BaPt2GeBi in P21/m; r²SCAN+SOC (remark: doubtful: it includes the strain energy of another functional's geometry); ΔH_f: -0.70 eV atom⁻¹
MgNb2Ir3 in P4/mmm, tetragonal; PET-OMat-S (machine-learned potential); ΔH_f: -0.49 eV atom⁻¹
CoPt3Al4 in R3; DFT (LDA) (remark: doubtful: it includes the strain energy of another functional's geometry); ΔH_f: -0.90 eV atom⁻¹
Fe2PtPd in P4/mmm, tetragonal; hybrid DFT (HSE06) (remark: doubtful: it includes the strain energy of another functional's geometry); ΔH_f: -0.41 eV atom⁻¹
Ti8C4NO3 in R-3m, rhombohedral; hybrid DFT (HSE06); ΔH_f: -1.79 eV atom⁻¹
CsCO3 in R-3c, rhombohedral; DFT-PBEsol; ΔH_f: -1.43 eV atom⁻¹
Au2Cu2Sn3Bi in P3m1, trigonal; DFT (LDA) (remark: doubtful: it includes the strain energy of another functional's geometry); ΔH_f: 0.00 eV atom⁻¹
La4Zn4Al3In in Pm, monoclinic; DFT (r2SCAN); ΔH_f: -0.50 eV atom⁻¹
CaRu4Sn6 in I-42m, tetragonal; PET-OMAD-S (machine-learned potential); ΔH_f: -0.31 eV atom⁻¹
potassium silver carbonate in Pcca, orthorhombic; DFT-PBEsol; ΔH_f: -1.37 eV atom⁻¹
CrB-type NdPt; MS-B86bl (remark: doubtful: it includes the strain energy of another functional's geometry); ΔH_f: -1.19 eV atom⁻¹ [measured: NdPt (phase not stated): formation enthalpy = -208.8 kJ/mol (298 K, high temperature calorimetry)]
CsK3Li2Sb2 in Pm, monoclinic; hybrid DFT (HSE06); ΔH_f: -0.53 eV atom⁻¹